Compound & Space group & System & Functional & Remark & Result \\
\hline
rhombohedral GaInO4Zn & R3m & point defect K_In, ordered host, 1×10²⁰ defects per cm³ in charge state -2, excluding free-carrier scattering & r2SCAN + T-matrix and Boltzmann transport & this method missed its lab check on dopants that give free carriers; the defect's scattering is probably a little low; the real, disordered material conducts heat much less well & in-plane (⊥ c) lattice thermal conductivity at 300 K 23.4 W/m·K; phonon thermal conductivity parallel to the c-axis at T = 300 K 15.7 W/m·K \\
wurtzite AlN & P63mc & Pt on Al's site, charge +1, 2 unpaired electrons, no free-carrier scattering, averaged over directions & HSE06 (partly with r2SCAN force constants) + T-matrix and Boltzmann transport & the same calculation in r2SCAN missed its lab check on dopants that give free carriers; the defect's scattering is probably a little low; leaves out scattering by the defect's spin or reorientation & κph (T = 300 K, n_def = 1 × 10¹⁷ cm⁻³) 336 W/m·K; phonon thermal conductivity at 300 K and a defect density of 1 × 10¹⁸ cm⁻³ 315 W/m·K; kL (300 K, defect conc. 1e19 cm⁻³) 242 W/m·K; κ_latt(300 K) at a defect concentration of 1×10²⁰ cm⁻³ 104 W/m·K; lattice thermal conductivity κL (300 K, 1e21 defects/cm³) 23.9 W/m·K \\
zincite (OZn) & - & point defect N_O, defect conc. 1E20/cm3, q = +1, 2 unpaired e⁻, excl. free-carrier scattering & r2SCAN + T-matrix and Boltzmann transport & this method missed its lab check on dopants that give free carriers; the defect's scattering is probably a little low; leaves out scattering by the defect's spin or reorientation; sensitive to a small gap between the defect's levels & in-plane (⊥ c) lattice thermal conductivity at 300 K 32.2 W/m·K; phonon thermal conductivity parallel to the c-axis at T = 300 K 38.2 W/m·K \\
beta-Ga2O3 & - & point defect Si_i, q = +4, without phonon-carrier scattering, orientational average & r2SCAN + T-matrix and Boltzmann transport & this method missed its lab check on dopants that give free carriers; the defect's scattering is probably a little low; rough, as a distortion around the defect is nearly unstable & κph (T = 300 K, n_def = 1 × 10¹⁷ cm⁻³) 18.7 W/m·K; phonon thermal conductivity at 300 K and a defect density of 1 × 10¹⁸ cm⁻³ 18.3 W/m·K; kL (300 K, defect conc. 1e19 cm⁻³) 16.1 W/m·K; κ_latt(300 K) at a defect concentration of 1×10²⁰ cm⁻³ 9.39 W/m·K; lattice thermal conductivity κL (300 K, 1e21 defects/cm³) 3.84 W/m·K \\